First-principles data

- amorphous gallium zinc oxide with an atomic Ga:Zn ratio of 1:2, Zn atom (bonded to 5 O; to 4 O without the defect; 2.69 Å from the defect) at interstitial H (charge -1; as a hydroxyl; nearest metals Zn at 2.3 Å, Zn at 2.4 Å, Zn at 2.6 Å, Zn at 2.7 Å and Ga at 3.0 Å): HSE06 on r2SCAN geometries (remark: such values missed their lab check; a learned potential made the glass; metals trap two of the electrons, and in HSE06 such forms are almost never as stable as charge +1; includes a lasting rearrangement of the glass) electric quadrupole interaction constant C_Q(⁶⁷Zn) 9.1 MHz
- wurtzite zinc monoxide, Sb substitutional on Zn, q = +2, S = 1/2, n$_{def}$ = 1 × 10²⁰ cm⁻³, T = 300 K, RTA solution, no scattering by free electrons or holes: HSE06 (partly with r2SCAN force constants) + T-matrix and Boltzmann transport (remark: the same calculation in r2SCAN missed its lab check on dopants that give free carriers; the defect's scattering is probably a little low; leaves out scattering by the defect's spin or reorientation) phonon frequency f_50 at 50% of the accumulated κ$_{ph}$ 2.8 THz, mean free path below which phonons carry 50% of the heat 25 nm
- a single Pd adatom on Mo(211): RPBE (remark: the same calculation in r2SCAN+rVV10 missed its lab check on barriers) lowest hopping diffusion barrier 0.238 eV, hopping barrier in the direction with the second-lowest diffusion barrier 1.023 eV, energy barrier for the exchange mechanism with a surface atom 1.561 eV
- isolated slab with 8 metal-atom layers built from bulk ferroelectric Pca21 Hf$_{0.5}$Zr$_{0.5}$O$_2$ in the (101) orientation, [001] polar axis, layer-by-layer Hf/Zr ordering, peroxide-type O adsorption on both faces (3 added O per face per 37 Å²): LDA on r2SCAN+rVV10 geometries (remark: not checked against measurements) total energy of the corresponding bulk phase relative to the bulk m-phase (P21/c) 43.3 meV per cation, vacuum level on the side the polarization points toward minus that on the opposite side -1.77 eV
- an As vacancy near the interface of pseudomorphic In0.5Ga0.5As on InP(001), 6.6 Å into the In0.5Ga0.5As from interface 1, at a site bonded to 2 Ga + 2 In: HISS (remark: one site in one model; one charge is only metastable; the same calculation in HSE06 missed its lab check) E$_t$ − E$_v$ (+3/+1), In$_{0.5}$Ga$_{0.5}$As -0.08 eV, E$_t$ − E$_v$ (+2/+1), In$_{0.5}$Ga$_{0.5}$As -0.36 eV, E$_t$ − E$_v$ (+1/0), In$_{0.5}$Ga$_{0.5}$As 0.99 eV
- 4H-carborundum, Cl–C complex (Cl$_{C}$–C$_{Si}$), C_h–Si_k site pair, total magnetization 0 μ_B (q = +1) and 1 μ_B (q = 0): r2SCAN (remark: depends on the cell's size) ΔQ (+1/0) 1.50 amu^½ Å, peak atomic displacement for the +1/0 charge-state pair 0.26 Å
- SiH3N(CH3)2 adsorbed on Si-terminated TaSi2(10-12) precovered with 7.9 Br per nm², 1.53 nm² cell: rev-vdW-DF2 (remark: the surface itself rearranges; an adsorbed state may be short-lived; it may split as it lands; the layer has a lower arrangement that the search missed; may include a further rebuilding of the surface) carbon–nitrogen bond length in the adsorbate 1.46 Å, nitrogen–silicon bond length in the adsorbate 1.74 Å, longest intra-adsorbate Si-H bond length 1.50 Å
- monoclinic HfO2 (space group P21/c), N on O's site next to interstitial Li, charge +1, spin 1/2, on the O site with 3 Hf at a mean 2.08 Å, about C1 symmetry, nucleus: O with 3 Hf at 2.05 to 2.14 Å, 2.81 Å from the atom with the most spin: HSE06 (remark: this charge is never the stable one) ¹⁷O A$_{iso}$ -8.70 MHz, electron–nuclear dipolar coupling constant T for ¹⁷O (A∥ = A$_{iso}$ + 2T) -5.36 MHz, ¹⁷O nuclear quadrupole coupling e²Qq/h 0.72 MHz, asymmetry of the EFG tensor 0.77, Voronoi spin population of the atom 0.032 electrons, s-orbital spin population in the atom's PAW sphere 0.001 electrons